DFT results

alpha-quartz silica (P3<sub>2</sub>21), gallium–magnesium complex (Ga<sub>Si</sub>–Mg<sub>Si</sub>), charge 0, spin 1/2, about C1 symmetry, nucleus: Si with 4 O at 1.56 to 1.64 Å, 3.96 Å from the atom with the most spin
functional: r2SCAN on HSE06 geometries
remark: the isotropic part lacks core polarization
isotropic ²⁹Si hyperfine parameter A<sub>iso</sub>: -0.08 MHz
anisotropic HF interaction constant b for ²⁹Si (defined by A∥ = a + 2b): -0.25 MHz

3C-silicon carbide, boron–boron complex (B<sub>C</sub>–B<sub>C</sub>), 3C polytype, charge +1, spin 1/2, about Cs symmetry, nucleus: Si with 3 C at 1.88 to 1.89 Å and 1 B at 1.94 Å, 1.94 Å from the atom with the most spin, mean of 2 alike
functional: DD-PBE0 on HSE06 geometries
remark: probably depends on the cell's size; the isotropic part lacks core polarization
isotropic ²⁹Si hyperfine parameter A<sub>iso</sub>: 8.46 MHz
anisotropic HF interaction constant b for ²⁹Si (defined by A∥ = a + 2b): -0.38 MHz

Si (silicon), gallium–manganese complex (Ga<sub>Si</sub>–Mn<sub>i</sub>), charge 0, spin 2, about Cs symmetry, nucleus: Si with 4 Si at 2.36 to 2.42 Å and 1 Mn at 2.74 Å, 2.74 Å from the atom with the most spin
functional: r2SCAN on HSE06 geometries
remark: the isotropic part lacks core polarization
isotropic ²⁹Si hyperfine parameter A<sub>iso</sub>: -3.99 MHz
anisotropic HF interaction constant b for ²⁹Si (defined by A∥ = a + 2b): -1.73 MHz

Si<sub>2</sub>N<sub>2</sub>O (disilicon dinitride oxide) (Cmc2<sub>1</sub>), aluminum–fluorine complex (Al<sub>Si</sub>–F<sub>O</sub>), charge -1, spin 1/2, about C1 symmetry, nucleus: Si with 3 N at 1.75 to 1.78 Å and 1 F at 1.93 Å, with the most spin
functional: r2SCAN on HSE06 geometries
remark: this charge is never the stable one; the isotropic part lacks core polarization
isotropic ²⁹Si hyperfine parameter A<sub>iso</sub>: -690 MHz
anisotropic HF interaction constant b for ²⁹Si (defined by A∥ = a + 2b): -40.6 MHz

zinc-blende SiGe (F-43m), interstitial vanadium (V, which isn't a vacancy), an ordered alloy, charge +1, spin 2, about Td symmetry, nucleus: Si with 4 Ge at 2.40 Å, 9.91 Å from the atom with the most spin, mean of 12 alike
functional: HSE06
remark: the ground state is unsure; a mean over unlike nuclei or directions; the isotropic part lacks core polarization
isotropic ²⁹Si hyperfine parameter A<sub>iso</sub>: -0.45 MHz
anisotropic HF interaction constant b for ²⁹Si (defined by A∥ = a + 2b): -0.03 MHz

HfZrO<sub>4</sub> (HZO) (Pc), silicon–hydrogen complex (Si<sub>Hf</sub>–H<sub>i</sub>), polar orthorhombic phase, Hf and Zr in alternate (001) planes, charge 0, spin 1/2, about C1 symmetry, nucleus: Si with 3 O at 1.64 to 1.66 Å, part of the defect and with the most spin
functional: PBEsol on HSE06 geometries
remark: this charge is never the stable one; the isotropic part lacks core polarization
isotropic ²⁹Si hyperfine parameter A<sub>iso</sub>: -1003 MHz
anisotropic HF interaction constant b for ²⁹Si (defined by A∥ = a + 2b): -50.3 MHz